Computed values

Within DFT (LDA), Mg2ZnS2Se in Cmc21 is found to have a mean electron mass of 0.20 m_e. PbCl3 in Fm-3m was studied in hybrid DFT (HSE06), where its mean electron mass equals 0.24 m_e. Within DFT (PBEsol), Ba4Cd2As3P in Cm is found to have a mean electron mass of 0.54 m_e. Al5As2P2Sb in Imm2 was studied in DFT (r2SCAN) (remark: doubtful), where its mean electron mass equals 0.32 m_e. Ba5SrTiO8 in Immm was studied in DFT (PBEsol), where its mean electron mass equals 0.63 m_e. Within DFT (PBEsol), TlAgMnSnBr6 in R3 (remark: doubtful) is found to have a mean electron mass of 1.71 m_e. Within r²SCAN+D3(BJ)-ATM, HfZrPt2GaBi in I-4 is found to have a mean electron mass of 0.77 m_e. An ultrathin sheet of Ge3S2I2 in C2/m (1 layer) was studied in DFT (r2SCAN), where its mean electron mass equals 0.16 m_e. Within TPSS, Sb4O7 in P-1 is found to have a mean electron mass of 0.86 m_e. Within r²SCAN+D3(BJ), As2SSe2 in R-3m is found to have a mean electron mass of 0.15 m_e. Within DFT (PBEsol), Na4NiPtSe4 in Cm is found to have a mean electron mass of 0.66 m_e. CsMgInAs2 in C2/m was studied in vdW-DF-cx, where its mean electron mass equals 0.14 m_e.